* Hf2AlSi2 [Immm], (100) surface, 3.8 Å film: r2SCAN (remark: doubtful: the cells may differ in a second way, such as a distortion that only some of them made, so their differences needn't come from the stated change) electronic density of states near the Fermi level (within about 0.2 eV) 0.658 states/eV per atom
* NbMo6 [R-3m], (0001) surface, 12.7 Å film: TASK electronic density of states near the Fermi level (within about 0.2 eV) 0.830 states/eV per atom
* Ru5Rh [P-6m2], (11-20) surface, 4.0 Å film: HSE06 electronic density of states near the Fermi level (within about 0.2 eV) 0.886 states/eV per atom
* Ba2Pt2Al [R-3m, No. 166], (10-10) surface plane, film 6.3 angstroms in thickness: SCAN+rVV10 electronic density of states near the Fermi level (within about 0.2 eV) 0.638 states/eV per atom
* TiTaMo2 [Cmcm], (001) surface, 6.7 Å film: HSE06 electronic density of states near the Fermi level (within about 0.2 eV) 0.704 states/eV per atom
* Fr2BiF6 [P-3m1, No. 164]: r2SCAN+SOC (remark: doubtful: the average over energy may be far from the value at the Fermi level itself, and can even change the other way) electronic density of states near the Fermi level (within about 0.2 eV) 0.586 states/eV per atom
* Fe5Co4Ge [C2/m, No. 12]: WC electronic density of states near the Fermi level (within about 0.2 eV) 0.583 states/eV per atom, spin polarization around the Fermi energy -32.35 %, maximum spin magnetic moment on a single atom 2.765 μ_B
* NaCl-type indium monoselenide, (001) surface plane, film 14.5 angstroms in thickness: HSE12s electronic density of states near the Fermi level (within about 0.2 eV) 0.378 states/eV per atom
* Ti7Cr6 [R-3m, No. 166], (10-11) surface plane, film 4.1 angstroms in thickness: PBEsol electronic density of states near the Fermi level (within about 0.2 eV) 1.692 states/eV per atom
* La6RuSn2 [P-62m], (10-10) surface, 14.5 Å film: r2SCAN electronic density of states near the Fermi level (within about 0.2 eV) 1.010 states/eV per atom
* CrCo5 [Cm], (010) surface, 6.2 Å film: vdW-DF2 (remark: doubtful) electronic density of states near the Fermi level (within about 0.2 eV) 1.375 states/eV per atom
* YRuSn3 [I4mm, No. 107], (100) surface plane, film 7.0 angstroms in thickness: mBEEF (remark: doubtful: the cell's symmetry or starting geometry may have kept it from a lower structure) electronic density of states near the Fermi level (within about 0.2 eV) 0.642 states/eV per atom